CHGNet 0.3.0+D3(BJ) (machine-learned potential) run on chalcostibite copper antimony disulphide, -2.4% uniaxial strain along [010] (remark: doubtful: it relaxed to a cell whose proportions differ from the given one's by over 8%) finished: energy relative to the unstrained cell = 1.132 meV/atom, uniaxial stress, positive in tension = -0.690 GPa
rev-vdW-DF2 run on POI3 (Pmn2_1), +0.5% uniaxial strain along [001] finished: energy relative to the unstrained cell = -0.007 meV/atom, uniaxial stress, positive in tension = 0.036 GPa
SevenNet-0 (machine-learned potential) run on NbC (P-6m2), +1.6% uniaxial strain along [0001], other dimensions held finished: energy relative to the unstrained cell = 5.510 meV/atom, uniaxial stress, positive in tension = 9.137 GPa
LDA run on beta-indium(II) selenide (P6_3/mmc), -2% uniaxial strain along [0001] finished: energy relative to the unstrained cell = 1.680 meV/atom, uniaxial stress, positive in tension = -0.957 GPa
MACE-MPA-0 (machine-learned potential) run on ordered TiIn0.5Al0.5 (P4/mmm), +0.8% biaxial strain in the (100) plane finished: energy relative to the unstrained cell = 1.523 meV/atom, mean in-plane stress, positive in tension = 1.718 GPa
r²SCAN run on Zn3Hg2S4Te (Imm2), +1.6% biaxial strain in the (001) plane finished: energy relative to the unstrained cell = 2.359 meV/atom, mean in-plane stress, positive in tension = 1.021 GPa
GGA-PBEsol run on MnLaSiN (P4/nmm), -3.6% uniaxial strain along [001], other dimensions held finished: energy relative to the unstrained cell = 19.69 meV/atom, uniaxial stress, positive in tension = -11.90 GPa
MACE-MPA-0 (machine-learned potential) run on Ga2Cu2ZrHf (P-6m2), +1% uniaxial strain along [0001], other dimensions held finished: energy relative to the unstrained cell = 0.667 meV/atom, uniaxial stress, positive in tension = 1.297 GPa